Calculated properties

* Si3N4, PKA on the N sublattice, β-Si3N4 structure, PKA off the threefold axes with 3 Si neighbors, 182-atom supercell, 0 K, recoil away from one neighbor at ~3° to that bond axis, 54° from the direction to a bonded neighbor, 93° from the c axis, impact parameter 0.2 Å with the N atom 4.2 Å ahead, single trajectory, PKA energy 20.6 eV: PBEsol on r²SCAN geometries (remark: not checked against measurements) maximum potential energy along the trajectory relative to the perfect crystal 15.22 eV
* SiC (F-43m, #216), PKA on the C sublattice, struck atom bonded to 4 Si, 39.1 eV transferred, single event, 184 atoms per cell, 0 K, initial momentum along [0.32 -0.48 1], 26° off the direction to a bonded atom, Si lying 1.7 Å downrange at a lateral offset of 0.8 Å: RPBE on r²SCAN geometries (remark: not checked against measurements) maximum potential energy along the trajectory relative to the perfect crystal 27.40 eV
* SiO2, PKA on the O sublattice, α-quartz structure, PKA coordinated by 2 Si, 180-atom supercell, T = 0 K, recoil direction ~3° from [000-1] and 45° from the direction to a bonded neighbor, impact parameter 1.2 Å to the Si atom 1.1 Å ahead, single trajectory at a PKA energy of 20.6 eV: r²SCAN molecular dynamics potential energy increase ΔU with respect to the ideal lattice after 2.9 fs 2.71 eV, potential energy increase ΔU with respect to the ideal lattice after 3.67 fs 3.91 eV, potential energy increase ΔU with respect to the ideal lattice after 6.14 fs 5.30 eV, potential energy increase ΔU with respect to the ideal lattice after 8.76 fs 5.63 eV, potential energy increase ΔU with respect to the ideal lattice after 12.53 fs 8.41 eV, potential energy increase ΔU with respect to the ideal lattice after 19.43 fs 11.45 eV
* MgO (Fm-3m, #225), PKA on the Mg sublattice, struck atom bonded to 6 O, 35.7 eV transferred, single event, 184 atoms per cell, 0 K, initial momentum ~3° off [110] and 43° off the direction to a bonded atom, Mg lying 3.0 Å downrange at a lateral offset of 0.1 Å: PBEsol on r²SCAN geometries (remark: not checked against measurements) maximum potential energy along the trajectory relative to the perfect crystal 21.66 eV
* Al2O3, PKA on the O sublattice, corundum phase, site bonded to 4 aluminum atoms, 190-atom box at 0 K, one simulation with 39.1 eV transferred to the atom, knock-on in the [-0.23 1 -0.77 0.51] direction, 55° from head-on with a bonded neighbor, initial line of flight missing the oxygen atom 2.6 Å ahead by 0.7 Å: r²SCAN molecular dynamics potential energy increase ΔU with respect to the ideal lattice after 2.59 fs 2.14 eV, potential energy increase ΔU with respect to the ideal lattice after 3.63 fs 4.15 eV, potential energy increase ΔU with respect to the ideal lattice after 5.78 fs 9.50 eV, potential energy increase ΔU with respect to the ideal lattice after 8.7 fs 14.80 eV, potential energy increase ΔU with respect to the ideal lattice after 12.72 fs 15.57 eV, potential energy increase ΔU with respect to the ideal lattice after 18.25 fs 19.41 eV
* Si (Fd-3m, #227), PKA on the Si sublattice, PKA bonded to 4 Si, 144-atom supercell, T = 0 K, recoil about 3° off [-2-1-1] and 59° from the direction to a bonded neighbor, impact parameter 0.8 Å with the Si atom 4.4 Å ahead, single trajectory at a PKA energy of 11.9 eV: PBEsol on r²SCAN geometries (remark: not checked against measurements) maximum potential energy along the trajectory relative to the perfect crystal 9.07 eV
* AlN (P63mc, #186), PKA on the Al sublattice, wurtzite, PKA bonded to 4 N, 192-atom supercell at 0 K, recoil direction [0.91 -0.22 -0.69 -1], 48° from the direction to a bonded neighbor, impact parameter 0.9 Å with the N atom 4.3 Å ahead, single trajectory at a PKA energy of 42.8 eV: r²SCAN molecular dynamics potential energy increase ΔU with respect to the ideal lattice after 35.96 fs 23.41 eV, potential energy increase ΔU with respect to the ideal lattice after 55.82 fs 30.04 eV, potential energy increase ΔU with respect to the ideal lattice after 81.74 fs 28.72 eV, potential energy increase ΔU with respect to the ideal lattice after 121.57 fs 26.58 eV, potential energy increase ΔU with respect to the ideal lattice after 182.83 fs 24.20 eV, potential energy increase ΔU with respect to the ideal lattice after 270.62 fs 20.44 eV
* SiGe (F-43m, #216), PKA on the Si sublattice, struck atom bonded to 4 Ge, 20.6 eV transferred, single event, 144 atoms per cell, 0 K, initial momentum along [-1 -0.72 0.65], 11° off the direction to a bonded atom, Ge lying 2.4 Å downrange at a lateral offset of 0.5 Å: DFT-r2SCAN (remark: not checked against measurements) maximum potential energy along the trajectory relative to the perfect crystal 16.42 eV
* C (Fd-3m, #227), PKA on the C sublattice, PKA bonded to 4 C, 184-atom supercell, T = 0 K, recoil about 3° off [100] and 52° from the direction to a bonded neighbor, impact parameter 0.2 Å with the C atom 3.5 Å ahead, single trajectory at a PKA energy of 32.6 eV: r²SCAN molecular dynamics potential energy increase ΔU with respect to the ideal lattice after 23.96 fs 29.26 eV, potential energy increase ΔU with respect to the ideal lattice after 37.95 fs 27.74 eV, potential energy increase ΔU with respect to the ideal lattice after 53.38 fs 25.30 eV, potential energy increase ΔU with respect to the ideal lattice after 80.5 fs 24.54 eV, potential energy increase ΔU with respect to the ideal lattice after 121.67 fs 23.88 eV
* GaAs (F-43m, #216), PKA on the As sublattice, primary knock-on atom with 4 bonds to Ga, initial kinetic energy 24.8 eV, directed along [-0.08 -1 -0.75], 33° from head-on with a bonded neighbor, aimed 0.6 Å wide of the As atom 4.0 Å ahead, one 144-atom simulation at 0 K: r²SCAN molecular dynamics potential energy increase ΔU with respect to the ideal lattice after 59.69 fs 12.45 eV, potential energy increase ΔU with respect to the ideal lattice after 89.91 fs 15.62 eV, potential energy increase ΔU with respect to the ideal lattice after 136.77 fs 18.80 eV, potential energy increase ΔU with respect to the ideal lattice after 200.53 fs 18.87 eV, potential energy increase ΔU with respect to the ideal lattice after 301.92 fs 16.72 eV, potential energy increase ΔU with respect to the ideal lattice after 452.62 fs 16.58 eV